Simulation summary

Formula & Case & Method & Remark & Result \\
\hline
amorphous InGaZnO4 (cooled at 270 K/ps) & In atom (with a share of the trapped electrons; neighbours O at 2.15, 2.22 and 2.33 Å; nearest metal Zn at 3.01 Å; 2.03 Å from the defect) at an O vacancy holding one H (charge -1; as H on metal; the missing O was bonded to 2 In and 1 Ga; nearest metals Zn at 1.7 Å, In at 2.0 Å, In at 2.5 Å, Zn at 3.0 Å and Ga at 3.5 Å) & r²SCAN ΔSCF & not checked against measurements; a learned potential made the glass; it may ionize in a larger cell; metals trap two of the electrons, and in HSE06 such forms are almost never as stable as charge +1; without the cell's charged background, about 0.2 eV higher per unit of positive charge & indium 3d core-level binding energy minus its mean value in the film without defects -0.99 eV \\
amorphous 2:1:2 indium-gallium-zinc oxide & In atom (with a share of the trapped electrons; neighbours O at 2.14, 2.28 and 2.50 Å; nearest metal Zn at 2.94 Å; 2.51 Å from the defect) at an O vacancy holding one H (charge -1; as H on metal; the missing O was bonded to 1 In, 1 Ga and 1 Zn; nearest metals Ga at 1.8 Å, Zn at 2.0 Å, In at 2.5 Å, Zn at 3.0 Å and Zn at 3.3 Å) & r²SCAN ΔSCF & not checked against measurements; a learned potential made the glass; it may ionize in a larger cell; metals trap two of the electrons, and in HSE06 such forms are almost never as stable as charge +1; includes a lasting rearrangement of the glass; without the cell's charged background, about 0.2 eV higher per unit of positive charge & indium 3d core-level binding energy minus its mean value in the film without defects -0.62 eV \\
a-In-Zn-O (cation ratio In:Zn = 1:3) & In atom (neighbours O at 2.06, 2.14, 2.22 and 2.28 Å; H at 1.77 Å; nearest metal Zn at 3.04 Å; 1.77 Å from the defect) at an O vacancy holding two H (charge 0; as two H on metals; the missing O was bonded to 3 In and 1 Zn; nearest metals In at 2.1 Å, Zn at 2.1 Å, In at 2.2 Å, In at 2.6 Å and Zn at 2.9 Å) & LAK ΔSCF on r²SCAN geometries & not checked against measurements; a learned potential made the glass & indium 3d core-level binding energy minus its mean value in the film without defects 0.12 eV \\
amorphous In-Ga-Zn oxide (In:Ga:Zn = 2:3:1) & In atom (neighbours O at 2.07, 2.08, 2.11, 2.20, 2.27 and 2.35 Å; nearest metal In at 3.03 Å; 3.05 Å from the defect) at interstitial H (charge +1; as a hydroxyl; nearest metals In at 2.7 Å, In at 2.8 Å, In at 2.9 Å, In at 2.9 Å and In at 3.0 Å) & LAK ΔSCF on r²SCAN geometries & not checked against measurements; a learned potential made the glass; without the cell's charged background, about 0.2 eV higher per unit of positive charge & indium 3d core-level binding energy minus its mean value in the film without defects 0.09 eV \\
amorphous 2:1:1 indium-gallium-zinc oxide & In atom (with a share of the trapped electrons; neighbours O at 2.11, 2.11, 2.35 and 2.43 Å; nearest metal Ga at 2.74 Å; 2.82 Å from the defect) at interstitial H (charge -1; as a hydroxyl; nearest metals In at 2.5 Å, In at 2.7 Å, Zn at 2.7 Å, In at 2.8 Å and Ga at 3.0 Å) & LAK ΔSCF on r²SCAN geometries & not checked against measurements; a learned potential made the glass; metals trap two of the electrons, and in HSE06 such forms are almost never as stable as charge +1; includes a lasting rearrangement of the glass; without the cell's charged background, about 0.2 eV higher per unit of positive charge & indium 3d core-level binding energy minus its mean value in the film without defects 0.05 eV \\
amorphous 1:2:1 indium-gallium-zinc oxide & In atom (with a share of the trapped electrons; neighbours O at 2.22, 2.23 and 2.45 Å; nearest metal Ga at 2.95 Å; 2.9 Å from the defect) at interstitial H (charge -1; as a hydroxyl; nearest metals Ga at 2.3 Å, In at 2.5 Å, Ga at 2.6 Å, In at 2.8 Å and Ga at 2.9 Å) & HSE06 ΔSCF on r²SCAN geometries & not checked against measurements; a learned potential made the glass; it may ionize in a larger cell; metals trap two of the electrons, and in HSE06 such forms are almost never as stable as charge +1; includes a lasting rearrangement of the glass; without the cell's charged background, about 0.2 eV higher per unit of positive charge & indium 3d core-level binding energy minus its mean value in the film without defects -1.04 eV \\
amorphous 5:1:6 indium-gallium-zinc oxide & In atom (with a share of the trapped electrons; neighbours O at 2.12, 2.13 and 2.28 Å; nearest metal Zn at 2.59 Å; 2.67 Å from the defect) at interstitial H (charge -1; as a hydroxyl; nearest metals In at 2.6 Å, Zn at 2.6 Å, In at 2.7 Å, Zn at 2.7 Å and In at 2.8 Å) & r²SCAN ΔSCF & not checked against measurements; a learned potential made the glass; the structure isn't a minimum in HSE06; it may ionize in a larger cell; metals trap two of the electrons, and in HSE06 such forms are almost never as stable as charge +1; without the cell's charged background, about 0.2 eV higher per unit of positive charge & indium 3d core-level binding energy minus its mean value in the film without defects -0.35 eV \\
a-In-Ga-O (cation ratio In:Ga = 3:1) & In atom (with a share of the trapped electrons; neighbours O at 2.10, 2.14, 2.19, 2.21 and 2.32 Å; nearest metal In at 3.00 Å; 2.23 Å from the defect) at an O vacancy (charge 0; the missing O was bonded to 3 In; nearest metals In at 1.8 Å, In at 2.2 Å, In at 2.3 Å, In at 2.8 Å and Ga at 3.8 Å) & LAK ΔSCF on r²SCAN geometries & not checked against measurements; a learned potential made the glass & indium 3d core-level binding energy minus its mean value in the film without defects -0.35 eV \\
a-In-Ga-O (cation ratio In:Ga = 1:1) & In atom (with a share of the trapped electrons; neighbours O at 2.12, 2.16, 2.20 and 2.24 Å; nearest metal In at 2.87 Å; 2.98 Å from the defect) at interstitial H (charge -1; as a hydroxyl; nearest metals In at 2.7 Å, In at 2.7 Å, Ga at 2.9 Å, In at 3.0 Å and In at 3.0 Å) & HSE06 ΔSCF on r²SCAN geometries & not checked against measurements; a learned potential made the glass; metals trap two of the electrons, and in HSE06 such forms are almost never as stable as charge +1; without the cell's charged background, about 0.2 eV higher per unit of positive charge & indium 3d core-level binding energy minus its mean value in the film without defects -0.56 eV \\
amorphous 10:1:1 indium-gallium-zinc oxide & In atom (neighbours O at 2.06, 2.07, 2.13, 2.16 and 2.26 Å; nearest metal Ga at 2.92 Å; 2.65 Å from the defect) at interstitial H (charge +1; as a hydroxyl; nearest metals In at 2.5 Å, In at 2.7 Å, Ga at 2.7 Å, In at 2.8 Å and In at 2.9 Å) & LAK ΔSCF on r²SCAN geometries & not checked against measurements; a learned potential made the glass; includes a lasting rearrangement of the glass; without the cell's charged background, about 0.2 eV higher per unit of positive charge & indium 3d core-level binding energy minus its mean value in the film without defects 0.27 eV \\
amorphous 4:1:1 indium-gallium-zinc oxide & In atom (neighbours O at 2.06, 2.10, 2.10, 2.11 and 2.45 Å; nearest metal Ga at 3.01 Å; 2.39 Å from the defect) at an O vacancy (charge +2; the missing O was bonded to 3 In and 1 Ga; nearest metals In at 2.2 Å, In at 2.3 Å, In at 2.4 Å, Ga at 2.4 Å and In at 3.1 Å) & HSE06 ΔSCF on r²SCAN geometries & not checked against measurements; a learned potential made the glass; without the cell's charged background, about 0.2 eV higher per unit of positive charge & indium 3d core-level binding energy minus its mean value in the film without defects 0.67 eV \\
a-SiO$_{2}$/a-InGaZnO$_{4}$ stack (model 2) & In atom (bonded to 6 O at 2.09 to 2.42 Å; 6.1 Å into the amorphous InGaZnO4 from the interface) in a stack & PBEsol ΔSCF on HSE06 geometries & atoms' shifts narrowly missed their lab check; one small model of the interface & In 3d binding energy shift relative to the average inside the amorphous InGaZnO$_{4}$ 0.37 eV; In 3d BE shift due to initial-state effects, relative to the average BE inside the a-InGaZnO$_{4}$ layer 0.38 eV; core-hole screening contribution to the In 3d shift with respect to the average line in the interior of the amorphous InGaZnO$_{4}$ -0.01 eV \\